First-principles data

Within PBEsol on r2SCAN geometries, Cl on O's site (2.3 Å into the monoclinic ZrO2(010) from the electrode's outer plane; nearest its centre are Cl at 0.0 Å, Zr at 2.5 Å and Ti at 2.5 Å) in a stack of TiN(001)/m-ZrO2(010)/TiN(001) stack (remark: atoms' shifts narrowly missed their lab check; one small model of the interface; the stack has a lower, rebuilt form; includes a wider rearrangement of the stack; the stack's own moments are left out) is found to have an initial-state N 1s binding-energy shift caused by the defect (one atom 2.9 Å from the defect's centre, the lower in value of 2 sorts there) of -0.11 eV, an initial-state N 1s binding-energy shift caused by the defect (one atom 2.9 Å from the defect's centre, the higher in value of 2 sorts there) of 0.04 eV, an initial-state O 1s binding-energy shift caused by the defect (one atom 3.0 Å from the defect's centre) of 0.09 eV, an initial-state O 1s binding-energy shift caused by the defect (one atom 3.3 Å from the defect's centre, the lower in value of 2 sorts there) of -0.21 eV, an initial-state O 1s binding-energy shift caused by the defect (one atom 3.3 Å from the defect's centre, the higher in value of 2 sorts there) of 0.51 eV and an initial-state Ti 2p binding-energy shift caused by the defect (one atom 3.4 Å from the defect's centre) of -0.42 eV.
A Ga vacancy (charge +3; 6.1 Å into the GaN from the interface at the Ga face (0001) of GaN; nearest its centre are N at 0.7 Å, N at 1.6 Å and N at 1.7 Å) in a stack of Al2O3 layer on the (0001) surface of GaN was studied in PBEsol on HSE06 geometries (remark: atoms' shifts narrowly missed their lab check; one small model of the interface; the glass has partly ordered; atoms move off their sites), where its initial-state N 1s binding-energy shift caused by the defect (one atom 0.7 Å from the defect's centre) equals 4.53 eV, its initial-state N 1s binding-energy shift caused by the defect (one atom 1.6 Å from the defect's centre) equals 2.74 eV, its initial-state N 1s binding-energy shift caused by the defect (one atom 1.7 Å from the defect's centre) equals 2.46 eV, its initial-state N 1s binding-energy shift caused by the defect (one atom 2.0 Å from the defect's centre) equals -0.45 eV, its initial-state Ga 2p binding-energy shift caused by the defect (one atom 3.1 Å from the defect's centre, the 4th highest in value of 4 sorts there) equals 0.36 eV and its initial-state Ga 2p binding-energy shift caused by the defect (one atom 3.1 Å from the defect's centre, the 3rd highest in value of 4 sorts there) equals 0.42 eV.
O on N's site (in the electrode's outer plane; nearest its centre are O at 0.0 Å, Ta at 2.2 Å and Ta at 2.3 Å) in a stack of TaN(001)/a-SiO2/TaN(001) MIM structure with 4.0 added oxygen atoms per nm² was studied in PBEsol on r2SCAN geometries (remark: atoms' shifts narrowly missed their lab check; one small model of the interface), where its initial-state N 1s binding-energy shift caused by the defect (mean over 2 atoms 2.9 Å from the defect's centre, the lower in value of 2 sorts there) equals -0.01 eV, its initial-state N 1s binding-energy shift caused by the defect (one atom 2.9 Å from the defect's centre, the higher in value of 2 sorts there) equals 0.10 eV, its initial-state N 1s binding-energy shift caused by the defect (one atom 3.0 Å from the defect's centre, the lower in value of 2 sorts there) equals -0.01 eV, its initial-state N 1s binding-energy shift caused by the defect (mean over 2 atoms 3.0 Å from the defect's centre, the higher in value of 2 sorts there) equals 0.10 eV, its initial-state N 1s binding-energy shift caused by the defect (one atom 3.1 Å from the defect's centre) equals 0.06 eV and its initial-state O 1s binding-energy shift caused by the defect (one atom 3.1 Å from the defect's centre) equals 0.17 eV.
A Ga dangling bond (backed by three N) with Ge in place of the Ga (charge +1; spin moment 1 μB; 0.9 Å into the GaN from the interface at the Ga face (0001) of GaN; nearest its centre are Ge at 0.0 Å, N at 1.9 Å and N at 1.9 Å) in a stack of Al2SiO5 layer on the (0001) surface of GaN was studied in PBEsol on HSE06 geometries (remark: atoms' shifts narrowly missed their lab check; one small model of the interface), where its initial-state N 1s binding-energy shift caused by the defect (one atom 1.9 Å from the defect's centre, the 3rd highest in value of 3 sorts there) equals 0.88 eV, its initial-state N 1s binding-energy shift caused by the defect (one atom 1.9 Å from the defect's centre, the 2nd highest in value of 3 sorts there) equals 1.03 eV, its initial-state N 1s binding-energy shift caused by the defect (one atom 1.9 Å from the defect's centre, the highest in value of 3 sorts there) equals 1.15 eV, its initial-state O 1s binding-energy shift caused by the defect (one atom 3.1 Å from the defect's centre) equals 0.67 eV, its initial-state Ga 2p binding-energy shift caused by the defect (mean over 5 atoms 3.2 Å from the defect's centre, the lower in value of 2 sorts there) equals 0.51 eV and its initial-state Ga 2p binding-energy shift caused by the defect (mean over 2 atoms 3.2 Å from the defect's centre, the higher in value of 2 sorts there) equals 0.58 eV.
Within PBEsol on r2SCAN geometries, a Ti vacancy (2.3 Å into the electrode from the electrode's outer plane that the polarization points towards; nearest its centre are N at 2.2 Å, N at 2.2 Å and N at 2.2 Å) in a stack of orthorhombic Hf0.5Zr0.5O2 capacitor with TiN(111) electrodes and an excess of 5.6 oxygen atoms per nm² (remark: atoms' shifts narrowly missed their lab check; one small model of the interface; the oxide has a head-to-head domain wall) is found to have an initial-state N 1s binding-energy shift caused by the defect (mean over 3 atoms 2.2 Å from the defect's centre, the lower in value of 2 sorts there) of -0.55 eV, an initial-state N 1s binding-energy shift caused by the defect (mean over 3 atoms 2.2 Å from the defect's centre, the higher in value of 2 sorts there) of -0.43 eV, an initial-state Ti 2p binding-energy shift caused by the defect (mean over 2 atoms 2.8 Å from the defect's centre, the lower in value of 2 sorts there) of 0.03 eV, an initial-state Ti 2p binding-energy shift caused by the defect (one atom 2.8 Å from the defect's centre, the higher in value of 2 sorts there) of 0.07 eV, an initial-state Ti 2p binding-energy shift caused by the defect (mean over 3 atoms 2.9 Å from the defect's centre, the lower in value of 2 sorts there) of 0.07 eV and an initial-state Ti 2p binding-energy shift caused by the defect (one atom 2.9 Å from the defect's centre, the higher in value of 2 sorts there) of 0.12 eV.
A Si dangling bond (backed by three N) (charge +1; 4.9 Å into the amorphous Si3N4 from the interface at the N face (000-1) of GaN; nearest its centre are Si at 0.0 Å, N at 1.6 Å and N at 1.6 Å) in a stack of Si3N4/GaN system (polar GaN orientations) was studied in PBEsol on HSE06 geometries (remark: atoms' shifts narrowly missed their lab check; one small model of the interface), where its initial-state N 1s binding-energy shift caused by the defect (one atom 2.7 Å from the defect's centre) equals 0.76 eV, its initial-state Si 2p binding-energy shift caused by the defect (one atom 2.8 Å from the defect's centre) equals 0.55 eV, its initial-state Si 2p binding-energy shift caused by the defect (one atom 2.9 Å from the defect's centre, the lower in value of 2 sorts there) equals 0.66 eV, its initial-state Si 2p binding-energy shift caused by the defect (one atom 2.9 Å from the defect's centre, the higher in value of 2 sorts there) equals 0.74 eV, its initial-state N 1s binding-energy shift caused by the defect (one atom 3.0 Å from the defect's centre) equals 0.57 eV and its initial-state N 1s binding-energy shift caused by the defect (one atom 3.1 Å from the defect's centre) equals 0.56 eV.